Calculated properties

DFT-PBEsol run on Ag3 Bi3 Ga1 S8 (R-3m, #166), Ag_{S} (q = 0) defect (6-fold site), 30-atom simulation cell, with respect to the elemental phases finished: defect formation enthalpy ΔH_f = 1.30 eV
DFT-HSE06 run on N6 Ta1 Ti5 (C2/m, #12), (010) surface plane, film 9.0 angstroms in thickness finished: calculated band gap E_g = 0.00 eV
DFT-HSE06 run on Au1 Ca2 Pt1 (Amm2, #38), Cu_{Pt} defect, 1 out of 6 finished: substitution energy E_sub = 1.39 eV
OFR2 run on In1 Mg1 O4 V1 (Imma, #74), Cd_{In} defect, 1 out of 4 finished: N(E) within ~0.4 eV of E_F = 0.248 states/eV per atom, near-E_F spin polarization = 99.98 %, total spin moment m_s of the cell = 7 Bohr magnetons, maximum site-projected spin moment = 1.607 Bohr magnetons
optB86b-vdW run on Cu1 Ni1 Ru1 (Imm2, #44) finished: N(E) within ~0.2 eV of E_F = 1.483 states/eV per atom, average Fermi velocity = 2.064 10⁵ m/s
DFT-PBEsol run on Co1 Fe4 Mn1 Ni2 Pd2 Pt2 (Pm, #6) finished: volume per atom = 12.6 Å³/atom
SCAN+rVV10 run on LiAl5S4Se4 (P-42m) finished: hole conductivity effective mass (directional harmonic mean) = 1.320 m₀
SCAN+rVV10 run on Ag1 Au1 Hf1 Zr1 (P4mm, #99), (110) surface plane, film 9.8 angstroms in thickness finished: N(E) within ~0.2 eV of E_F = 0.650 states/eV per atom
DFT-PBEsol run on Se (Pm-3m) finished: N(E) within ~0.4 eV of E_F = 0.501 states/eV per atom
DFT-PBEsol run on ordered GeS0.25Se0.75, Te_{Se} defect (site 1 of 2) in a sheet, 16.7% Te-doped finished: VBM depth below vacuum = 4.28 eV
DFT-HSE06 run on Ag1 In1 (P6/mmm, #191), (10-10) surface plane, film 8.2 angstroms in thickness (remark: doubtful) finished: vacuum work function = 4.04 eV
vdW-DF2 run on Co6Pd2Ni (C2/m) (remark: doubtful: it includes the strain energy of another functional's geometry) finished: E_form = 0.16 eV per atom
DFT-HSE06 run on B1 N1 U1 (Cmcm, #63), (100) surface plane, film 5.3 angstroms in thickness finished: calculated band gap E_g = 0.00 eV
HSE12s run on Mo3 Nb1 (Fm-3m, #225), (110) surface plane, film 11.2 angstroms in thickness finished: vacuum work function = 4.49 eV
DFT-HSE06 run on O3-sodium titanium disulfide, (11-20) surface plane, film 13.9 angstroms in thickness finished: vacuum work function = 3.63 eV
DFT-r2SCAN run on B1 Ni2 Pd1 (Cmcm, #63), (001) surface plane, film 6.6 angstroms in thickness finished: N(E) within ~0.2 eV of E_F = 0.627 states/eV per atom
PBEsol0 run on H4 I2 O2 Sr1 (C2/m, #12), O_{i} (q = 0) defect, supercell of 27 atoms finished: calculated width of the largest electronic gap close to E_F = 4.905 eV, calculated E_LUMO − E_HOMO = 4.905 eV
BEEF-vdW run on Ba2 Ir1 O3 (Immm, #71), (100) surface plane, film 7.7 angstroms in thickness (remark: doubtful: it includes the strain energy of another functional's geometry) finished: E_surf = 0.97 J m⁻²
r2SCAN+rVV10 run on La6GeTe5 (C2/m), (010) surface, 13.5 Å film finished: vacuum work function = 2.85 eV
DFT (LDA) run on F6 Ge2 Pb1 (C2/m, #12), (010) surface plane, film 6.9 angstroms in thickness (remark: doubtful: the cells may differ in a second way, such as a distortion that only some of them made, so their differences needn't come from the stated change) finished: VBM depth below vacuum = 7.11 eV
DFT-r2SCAN run on Se1 Si2 (Cmcm, #63), 2D form, N = 3 layers finished: E_vac − E_CBM = 4.65 eV
DFT-r2SCAN run on Ag3 F7 Pt1 (Cm, #8), V_{Ag} (q = 0) defect (3-fold site), 33-atom simulation cell, with respect to the elemental phases (remark: doubtful: it includes the strain energy of another functional's geometry) finished: defect formation enthalpy ΔH_f = 1.36 eV
DFT-HSE06 run on Al7 Ba3 Mg2 (C2/m, #12) finished: N(E) within ~0.4 eV of E_F = 0.377 states/eV per atom
PET-OMat-S (machine-learned potential) run on In2Ga2S5Se (C2) finished: volume per atom = 21.5 Å³/atom
DFT-PBEsol run on Fe1 Pd5 Sb1 (P4/mmm, #123), V_{Sb} (q = 0) defect, supercell of 28 atoms finished: mean outward displacement of first-shell atoms from the defect site = -0.119 Å, largest displacement of a host atom = 0.142 Å
DFT-r2SCAN run on Ba2 Cu1 O6 Te1 (C2/m, #12), V_{Te} (q = 0) defect (site 1 of 2), supercell of 40 atoms finished: mean outward displacement of first-shell atoms from the defect site = 0.309 Å, largest displacement of a host atom = 0.537 Å
DFT (LDA) run on indium antimonide (P4_2/mnm, #136), (001) surface plane, film 11.6 angstroms in thickness finished: E_vac − E_CBM = 4.58 eV [experiment: InSb (phase not stated): electron affinity 4.59 eV (77 K)]
vdW-DF-cx run on Ir1 La1 Rh1 Sb2 (P4/nmm, #129), (100) surface plane, film 9.1 angstroms in thickness (remark: doubtful: it includes the strain energy of another functional's geometry) finished: E_surf = 1.17 J m⁻²
DFT-HSE06 run on Mo1 Si1 V2 (P4_2/mmc, #131) finished: B_0 = 238 GPa
DFT-PBEsol run on Ga1 In5 Sb6 (C2, #5) finished: calculated band gap E_g = 0.00 eV
DFT-HSE06 run on Au2 Sb1 Sn1 (R-3m, #166), (10-10) surface plane, film 11.7 angstroms in thickness (remark: doubtful) finished: N(E) within ~0.2 eV of E_F = 0.326 states/eV per atom
BEEF-vdW run on Ag2 Ga4 V1 Zr1 (P4mm, #99) finished: N(E) within ~0.4 eV of E_F = 0.657 states/eV per atom, near-E_F spin polarization = 9.16 %, maximum site-projected spin moment = 1.348 Bohr magnetons